Simulation summary

C6 Cd1 Cs2 Fe1 N6 (Fm-3m), neutral N monovacancy (V_N), 32-atom supercell by RPBE => net spin moment of the cell 1 μB, largest spin moment on one atom 0.795 μB
ordered In0.25Ga0.75Te (P3m1), As at the Te position (As_Te) (site 1 of 4), 6.25% As substitution by PBE+D3 (remark: doubtful: the moment doesn't fit the electron count, so bands are partly filled on this k-mesh) => net spin moment of the cell 0.535 μB, largest spin moment on one atom 0.064 μB
monoclinic WO3 (P21/c), neutral O vacancy (site 1 of 6), 32-atom cell by r2SCAN (remark: doubtful: the moment doesn't fit the electron count, so bands are partly filled on this k-mesh) => net spin moment of the cell 0.666 μB, largest spin moment on one atom 0.197 μB
ordered In0.5Ga0.5N (R3m), neutral Ga monovacancy (V_Ga), 28-atom supercell by PBEsol (remark: doubtful: the moment doesn't fit the electron count, so bands are partly filled on this k-mesh) => net spin moment of the cell 2.887 μB, largest spin moment on one atom 0.396 μB
Mn1 Na2 Sb2 Zn1 (P-4m2), neutral Na monovacancy (V_Na), 24-atom supercell by PBE (remark: doubtful: the moment doesn't fit the electron count, so bands are partly filled on this k-mesh) => net spin moment of the cell 0.554 μB, largest spin moment on one atom 3.845 μB
Cr1 Ni1 Se2 (P-3m1), S at the Se position (S_Se), site fraction 1/18 by HSE06 => net spin moment of the cell 18 μB, largest spin moment on one atom 3.291 μB
Cd4 S1 Se5 Zn2 (P3m1), neutral Cd monovacancy (V_Cd) (site 3 of 4), 36-atom supercell by WC (remark: doubtful: the moment doesn't fit the electron count, so bands are partly filled on this k-mesh) => net spin moment of the cell 0.777 μB, largest spin moment on one atom 0.148 μB
In1 N5 Sc2 Y2 (I4/mmm), C at the N position (C_N) (next to 1 In, 4 Sc and 1 Y), 20% C substitution by PBEsol (remark: doubtful: the moment doesn't fit the electron count, so bands are partly filled on this k-mesh) => net spin moment of the cell 0.755 μB, largest spin moment on one atom 0.163 μB
half-Heusler TiPtGe, Co at the Pt position (Co_Pt), site fraction 1/8 by PBEsol (remark: doubtful) => net spin moment of the cell 0.000 μB, largest spin moment on one atom 0.000 μB
MoO3-II (P21/m), Nb substituting for Mo, 1 in 8 by r2SCAN (remark: doubtful) => net spin moment of the cell 0.204 μB, largest spin moment on one atom 0.090 μB
Al2 As3 Ga4 P3 (P3m1), neutral Al-on-P antisite (Al_P) (site 3 of 3), 36-atom supercell by PBEsol (remark: doubtful: the moment doesn't fit the electron count, so bands are partly filled on this k-mesh) => net spin moment of the cell 0.646 μB, largest spin moment on one atom 0.047 μB
ordered Hf0.8Ti0.2S2 (P-1), neutral S monovacancy (V_S) (site 2 of 5), 30-atom supercell by LDA => net spin moment of the cell 0.001 μB, largest spin moment on one atom 0.000 μB
Al2 In1 N3 (P3m1), neutral Al monovacancy (V_Al) (site 3 of 4), 48-atom supercell by WC (remark: doubtful: the moment doesn't fit the electron count, so bands are partly filled on this k-mesh) => net spin moment of the cell 2.002 μB, largest spin moment on one atom 0.213 μB
ordered Mg0.5Cd0.5SnO3 (R3), neutral Mg monovacancy (V_Mg), 40-atom supercell by PBEsol => net spin moment of the cell 2 μB, largest spin moment on one atom 0.137 μB
Cu2 Ga1 O4 Sc1 (P-3m1), neutral Cu monovacancy (V_Cu), 32-atom supercell by r2SCAN => net spin moment of the cell 1 μB, largest spin moment on one atom 0.144 μB
ordered In0.25Ga0.75P (R3m), neutral Ga-on-P antisite (Ga_P) (site 3 of 4), 32-atom supercell by revPBE+D3(BJ) (remark: doubtful) => net spin moment of the cell 0.134 μB, largest spin moment on one atom 0.030 μB